First-principles data

- trigonal Ga2In2S3Se [P3m1, trigonal]: TASK harmonic mean of the directional hole effective masses 0.760 mₑ
- trigonal TiSi5C6 [P3m1, trigonal]: AM05 harmonic mean of the directional hole effective masses 0.784 mₑ
- H2InI5 [P1]: DFT (LDA) harmonic mean of the directional hole effective masses 0.884 mₑ
- monoclinic ZnMnSr2O2Te2 [Cm, monoclinic]: r²SCAN+rVV10 harmonic mean of the directional hole effective masses 0.784 mₑ, maximum site-projected spin moment 3.841 μ_B
- tetragonal B5N4As [I-4, tetragonal]: DFT-PBEsol harmonic mean of the directional hole effective masses 0.613 mₑ, shear modulus (VRH average) 271.3 GPa, modulus of elasticity (Hill average) 622.0 GPa, second-order elastic constant C11 621.6 GPa, second-order elastic constant C12 104.7 GPa
- Cs2Pb2STe2 [C2/m]: vdW-DF3-opt2 harmonic mean of the directional hole effective masses 1.133 mₑ
- rhombohedral Al3GaInN5 [R3m, rhombohedral]: DFT-PBEsol harmonic mean of the directional hole effective masses 0.652 mₑ, shear modulus (VRH average) 93.57 GPa, modulus of elasticity (Hill average) 239.3 GPa, second-order elastic constant C11 329.7 GPa, second-order elastic constant C12 110.2 GPa
- monoclinic SnSi2Ge2O9 [C2, monoclinic]: HISS (remark: doubtful) harmonic mean of the directional hole effective masses 3.235 mₑ
- monoclinic CoCu2SiS4 [Pc, monoclinic]: HSE12s (remark: not the ground state; doubtful) harmonic mean of the directional hole effective masses 0.730 mₑ
- triclinic Zr3HfO8 [P1, triclinic]: DFT (r2SCAN) (remark: doubtful) harmonic mean of the directional hole effective masses 2.676 mₑ
- tetragonal V2AlYO8 [I-4, tetragonal]: r²SCAN+D3(BJ)-ATM harmonic mean of the directional hole effective masses 1.719 mₑ
- cubic TlRhNbLi [F-43m, cubic]: DFT (LDA) harmonic mean of the directional hole effective masses 0.284 mₑ
- trigonal Ti2CN4 [P-3m1, trigonal]: DFT-PBEsol harmonic mean of the directional hole effective masses 1.004 mₑ, shear modulus (VRH average) 27.59 GPa, modulus of elasticity (Hill average) 78.85 GPa, second-order elastic constant C11 218.8 GPa, second-order elastic constant C12 164.9 GPa
- orthorhombic AuZnKSe2 [Cmme, orthorhombic]: r²SCAN+D3(BJ) harmonic mean of the directional hole effective masses 0.355 mₑ, Γ-point frequency of the computational cell's topmost phonon branch 231.4 cm^-1
- BaSrTa4O12 [P2/m]: optB88-vdW (remark: doubtful) harmonic mean of the directional hole effective masses 1.785 mₑ
- Ga2Al2TeSe5 [P1]: DFT (r2SCAN) harmonic mean of the directional hole effective masses 1.132 mₑ, Γ-point frequency of the computational cell's topmost phonon branch 408.9 cm^-1, energy of mixing ΔE_mix (reference states: GaAlSe3 and GaAlTe3, both in space group Cc) 0.766 meV per atom